First-principles data

Calculations on the carbon-tin pair (C$_\text{i}$–Sn$_\text{Si}$) in Si (charge +1, Cs symmetry) with r²SCAN yield an average C–Si bond length (3 bonds of the defect C, 64-site supercell, single k-point) of 1.805 Å and a total spin magnetic moment of 1 μ_B.
With harmonic transition-state theory on RPBE//rev-vdW-DF2, we obtain for SiH$_4$(a) + I(a) → SiH$_3$(a) + HI(a) on tetragonal MoSi$_2$(112) (Si-terminated) a log10 k$_{fwd}$ (s⁻¹ per site, unit coverages) at 200 °C of -1.3, a log10 k$_{fwd}$ (s⁻¹ per site, unit coverages) at 300 °C of 0.9, a log10 k$_{fwd}$ (s⁻¹ per site, unit coverages) at 400 °C of 2.5 and a log10 k$_b$ (s⁻¹ per site, unit coverages) at 300 °C of 7.5.
With harmonic transition-state theory on r2SCAN+rVV10//rev-vdW-DF2, we obtain for the reaction RhH(PF3)2* + H* → Rh(PF3)2* + H2* on Rh(111) (remark: the same calculation in rev-vdW-DF2 missed its lab check on barriers; the barrier may be far too high, as the path may not begin at the reactant's lowest pose; no saddle was found on the path; the slab's lower magnetic state isn't used) a log10 k$_b$ (s⁻¹ per site, unit coverages) at 300 °C of 10.6.
Calculations on gas-phase dissociative attachment (e + MoCl$_2$(NH$_2$) → NH$_2$⁻ + MoCl$_2$) with ωB97M-V//ωB97X-D3(BJ) (remark: not checked against measurements) yield a 0 K thermochemical threshold energy of 2.96 eV.
With B3LYP-D4/C-PCM with no outer waters, we obtain for the neutral complex [Ag(CH$_2$N$_5$)(H$_2$O)] in water (linear, singlet, ligand bound by 1 ring N; ligand, in any protonation state: 5-aminotetrazolate) a highest harmonic vibrational frequency of 3812 cm-1.
With HSE06 (relaxed in HSE06), we obtain for interstitial oxygen in amorphous indium zinc oxide (In:Zn = 1:5) (at a site where it rests at charge 0 as a peroxide ion, with O bonded to In at 2.13 Å, In at 2.44 Å, and O bonded to Zn at 1.97 Å, Zn at 2.07 Å, In at 2.22 Å) (remark: a learned potential made the glass; not checked against measurements, and a related check on crystals missed; the RPA puts such levels lower in energy; one site in one model) a (0/-2) level's depth below the conduction band minimum of 0.99 eV.
With harmonic transition-state theory on r2SCAN+rVV10//rev-vdW-DF2, we obtain for the reaction Ru(PhEt)(chd)* → Ru(cyclo[C(CHCH3)CHCHCHCHCH])(chd)* + H* on Ru(0001) precovered with 3.8 NH per nm² (1.59 nm² cell, PhEt: ethylbenzene, chd: 1,3-cyclohexadiene) (remark: the same calculation in rev-vdW-DF2 missed its lab check on clean surfaces' barriers; may be too fast, as any rise to the separated fragments isn't counted) a log10(k$_f$/s⁻¹) at 200 °C of 9.4, a log10(k$_f$/s⁻¹) at 300 °C of 10.0 and a log10(k$_f$/s⁻¹) at 400 °C of 10.5.
Calculations on GaN (space group P63mc) (wurtzite structure, in biaxial tension in (10-10), equal strains in the plane, free along its normal) with r²SCAN (remark: past the first instability in r2SCAN) yield an ε$_{zz}$ at ε$_{xx}$ = ε$_{yy}$ = 14% of -6.4 %, an ε$_{zz}$ at ε$_{xx}$ = ε$_{yy}$ = 16% of -7.2 %, an ε$_{zz}$ at ε$_{xx}$ = ε$_{yy}$ = 18% of -7.7 % and an ε$_{zz}$ at ε$_{xx}$ = ε$_{yy}$ = 20% of -8.5 %.
Calculations on O vacancy with added Cl near the amorphous HfO$_2$/amorphous In$_2$O$_3$ interface (2.4 Å into the amorphous In2O3 from interface 1) with HSE06 (remark: one site in one model; shallow levels aren't counted; includes a wider rearrangement of the stack) yield a thermodynamically stable charge state with E$_F$ at the valence band maximum of amorphous In$_2$O$_3$ of 3 e and a q at E$_F$ = E$_{CBM}$ of amorphous In$_2$O$_3$ of 1 e.
Calculations on the oxygen vacancy complexed with hydrogen in the vicinity of the interface of amorphous Al$_2$O$_3$ with bixbyite-type In$_2$O$_3$(001) (1.9 Å into the amorphous Al2O3 from interface 1) with HISS (remark: one site in one model; shallow levels aren't counted; the passivant doesn't stay bonded at the defect; includes a wider rearrangement of the stack; its depth differs with its charge) yield a stable charge state across the band gap of bixbyite In$_2$O$_3$ of 3 e.
Calculations on gaseous RuCl(OH)⁻ (anion of: chloro(hydroxo)ruthenium) with ωB97M-V//ωB97X-D3(BJ) yield a multiplicity of the electronic ground state of 4.
With PBEsol on r2SCAN+rVV10 geometries, we obtain for tetragonal (P4mm) BaTiO$_3$(001) sandwiched between short-circuited Fe(001) electrodes (17 cation planes thick, ending in BaO, bcc Fe strained to fit the film, abrupt single-domain model) (remark: the same calculation in r2SCAN+rVV10 missed its lab check; sensitive to the k-mesh; carriers spilled into the film in r2SCAN+rVV10, so barriers and fields reflect a pinned band edge, not the interface; includes any change in the interface's bonding) a Φ$_n$(P away from electrode) − Φ$_n$(P toward electrode) of 0.02 eV.
Calculations on Ca-doped SrTiO$_3$ perovskite (4 Ca replacing Sr per 8 f.u.) (one quasi-random cell, (001) film at -2% biaxial strain, space group P42mc, pseudocubic axes a ≤ b) with r2SCAN+rVV10 (remark: not checked against measurements; for one orientation of the dopants) yield an a of 3.790 Å, a length of lattice vector b of 3.790 Å, a c lattice parameter of 4.010 Å and a volume per formula unit of 57.61 Å^3.
With transition-state theory on optB88-vdW//r2SCAN+rVV10, we obtain for H2 adsorbed on a full inhibitor layer of 1,2,4-triazole (bound by triazole + OH* → C2H2N3* + H2O; 3.4 per nm²) on OH-terminated amorphous SiO$_2$ (4.1 OH nm⁻²) (1.45 nm² cell) (remark: r2SCAN+rVV10 missed its lab check on layers' densities and losses; one patch of a glass that a learned potential made; the slab has a lower form) a lg(k$_{des}$/s⁻¹), molecular desorption, T = 150 °C of 12.5, a lg(k$_{des}$/s⁻¹), molecular desorption, T = 250 °C of 12.7, a lg(k$_{des}$/s⁻¹), molecular desorption, T = 350 °C of 12.7 and a lg(k$_{des}$/s⁻¹), molecular desorption, T = 450 °C of 12.8.
Calculations on gaseous SiF2 (name: silicon difluoride) with ωB97M-V//ωB97X-D3(BJ) (remark: not checked against measurements) yield an electron affinity (vertical) of 0.05 eV and a first VDE of the corresponding monoanion of 0.34 eV.
With r2SCAN+rVV10, we obtain for Mg and Hf co-doped wurtzite AlN (8.33% and 8.33% of cation sites, respectively) ((0001) film at 0% biaxial strain, one quasi-random Al40Mg4Hf4N48 cell) (remark: this method missed its lab check) an in-plane optical dielectric constant (perpendicular to c) of 4.49 and an electronic dielectric constant along [0001] of 4.74.
With LAK + Landauer transport, we obtain for the junction with 15.3 O atoms per nm² sandwiched between (001)-oriented C54 TiSi$_2$ electrodes (listed from the bottom up, close-packed rows parallel, with a the shortest axis and c the longest) (remark: the same calculation in r2SCAN missed its lab check on sharp joins of pure metals; an idealized interface; a lower structure may exist) an areal resistance of 10.3 fΩ m², a mean reflection coefficient for electrons of 84.8 % and a G/A (Landauer) of 0.08254 ×10¹⁵ S/m².
Calculations on a vacancy of Ge in zinc-blende SiGe (space group F-43m) (an ordered alloy, charge -3, spin 1/2, about C2v symmetry, nucleus: Ge with 4 Si at 2.41 to 2.46 Å, 4.35 Å from the atom with the most spin, mean of 4 alike) with DD-PBE0 on HSE06 geometries (remark: a lower, rearranged state exists; the state is in doubt) yield a net unpaired spin inside the atomic Voronoi polyhedron of 0.012 electrons.
Calculations on an O atom (bonded to 2 In and 2 Zn; 3.27 Å from the defect) at interstitial H (charge -1; as H on metal; nearest metals In at 1.9 Å, In at 1.9 Å, Ga at 3.2 Å, Ga at 3.2 Å and Zn at 3.3 Å) in amorphous InGaZnO4 of low density (4.75 g/cm³) with r²SCAN (remark: such values missed their lab check; a learned potential made the glass; usually not the lowest form at this charge; includes a lasting rearrangement of the glass) yield a nuclear quadrupole coupling constant C_Q of ¹⁷O of 4.15 MHz and an electric field gradient asymmetry parameter of 0.34.
Calculations on nickel-site scandium in B2 AlNi (space group Pm$\bar{3}$m) with RPBE (remark: not checked against measurements) yield a diagonal component of the isotropic elastic dipole tensor, P$_{11}$ = P$_{22}$ = P$_{33}$ (positive for lattice expansion) of 13.8 eV.
With PW6B95-D3(BJ)//ωB97X-D3(BJ), we obtain for the reactant complex of the gas-phase abstraction Ir(acac)(cod) + H → Ir(cyclo[CH2CH2CHCHCH2CHCHCH])(acac) + H2 (doublet; acac: acetylacetonate, cod: 1,5-cyclooctadiene) (remark: not checked against measurements) a ΔH(298 K) relative to separated reactants of -121.2 kJ mol⁻¹.
With HSE06 on r2SCAN geometries, we obtain for an In atom (bonded to 6 O at 2.11 to 2.37 Å) in amorphous In-Ga-Zn-O (In:Ga:Zn = 1:3:2) (defect-free, quenched sample 4) (remark: such values missed their lab check, which had only other elements; a learned potential made the glass) a ¹¹⁵In NMR quadrupolar coupling parameter C_Q of -254 MHz.
Calculations on the reaction [C5H7O2]* + Mo(cht)(CO)3 → [C5H7O2]Mo(cht)(CO)2* + CO (Mo(cht)(CO)3 = tricarbonyl(cycloheptatriene)molybdenum) at a full inhibitor layer of acetylacetone (enol) (bound by Hacac + OH* → C5H7O2* + H2O; 3.6 per nm²) on OH-terminated amorphous Al$_2$O$_3$ (7.2 OH nm⁻²) (1.11 nm² cell) with optB88-vdW//r2SCAN+rVV10 (remark: not checked against measurements; an unconfirmed saddle; one patch of a glass that a learned potential made; the slab has a lower form) yield a TS energy relative to separated reactants of 0.72 eV and an activation energy from the adsorbed state of 1.57 eV.
Calculations on gaseous Hf(MeCp) (name: (methylcyclopentadienyl)hafnium) with ωB97M-V//ωB97X-D3(BJ) (remark: not checked against measurements; a ground state's spin is unsure; more diffuse functions might bind the anion more) yield an adiabatic electron affinity (EA_a) of 0.20 eV and a first VDE of the corresponding monoanion of 0.20 eV.
Calculations on silicon-site vanadium in beta-N$_4$Si$_3$ with r²SCAN yield a number of unpaired electrons in the +1 charge state of 0.0, a number of unpaired electrons in the 0 charge state of 1, a number of unpaired electrons in the -1 charge state of 2, a number of unpaired electrons in the -2 charge state of 3, a μ_V in the PAW sphere at defect charge state q = 0 of 0.97 μ_B and a μ_V in the PAW sphere at defect charge state q = -1 of 1.76 μ_B.
Calculations on (P + N)-doped rutile TiO$_2$ (8-f.u. cell, 1 Ti replaced with P, 1 O replaced with N) (lowest arrangement found, stress-free, space group P1) with LDA (remark: not checked against measurements) yield a computed E$_{gap}$ of 1.66 eV.
With rev-vdW-DF2, we obtain for AlH2(Me-amd) adsorbed on Al-terminated θ-CuAl2(001) (Me-amd: N,N'-dimethylacetamidinate) a ΔZPE of adsorption of 0.03 eV, a Bader charge on the adsorbate (net) of -1.82 e, an adsorption-induced work function change at a coverage of one adsorbate per 1.46 nm² of -0.58 eV and an ω$_{max}$ of the adsorbate (harmonic) of 3004 cm-1.
Calculations on gaseous HfF3 (name: hafnium trifluoride) with r2SCAN-D4//ωB97X-D3(BJ) (remark: not checked against measurements) yield a vertical ionization potential of 8.49 eV, a first adiabatic ionization energy of 8.05 eV, an electron affinity (vertical) of 1.04 eV, an adiabatic electron affinity (EA_a) of 1.02 eV and a first VDE of the corresponding monoanion of 1.13 eV.
With a collision-limit estimate on CCSD(T)//PBE0-D3(BJ), we obtain for the gas-phase reaction Zr(OMe)4(OH2) → Zr(OMe)4 + H2O (remark: not checked against measurements) an upper bound on log10(k∞/s⁻¹) at 200 °C of 12.2 and an upper bound on log10(k∞/s⁻¹) at 300 °C of 12.9.
With ωB97M-V/C-PCM//B3LYP-D4, we obtain for the aqueous cleavage of the Si-O bond of Si(OH)2F-OSi(OH)3 (a cluster model of SiO2) by two HF (3 further explicit waters, etchant at 1 mol/L, its parts already together, associative path) (remark: this method missed its lab check; in ωB97M-V/SMD it lies below a neighboring minimum, so is no barrier from that side) a Gibbs free energy change from the isolated reactants to transition state 3 (silicon–oxygen bond scission) at 25 °C of 43.0 kJ mol⁻¹.
With PBE0-D3(BJ) on r2SCAN+rVV10 geometries, we obtain for the reaction Si-C + H2 → Si-H + H-C of one molecule with one Si-C bond in amorphous SiOCN with 11% H (modelled as Si40O40N18C10H14) (at one 1.84 Å bond picked as typical, with the attacked Si bonded to 1 O, 2 N and 1 C, and the leaving C to 2 H and 2 Si at angles of 106°, 113° and 114° to the bond) (remark: the glass is a bond-switching model) a computed Γ-point band gap of the cell before the molecule is introduced of 6.67 eV, a computed cell bandgap at the Γ point with the molecule adjacent, prior to reaction of 6.73 eV, a computed E$_g$(Γ) at the transition state of 6.01 eV and a computed zone-center band gap of the reacted supercell of 6.59 eV.
Calculations on an unsupported (001) thin film of I41/amd anatase TiO$_2$ with a thickness of 6 metal-atom layers (2×2 cell, with 3 HCl taken up on each face per 57 Å² cell) with one-shot HSE06 on r2SCAN+rVV10 orbitals and geometries (remark: not checked against measurements; sensitive to the arrangement of H; one-shot gaps come out too wide in this compound; the k-mesh can miss a band edge) yield a bulk-based electron affinity of the surface with the higher vacuum level of 5.10 eV and an E$_{vac}$ − E$_{CBM}$(bulk) at the face with the lower vacuum level of 5.06 eV.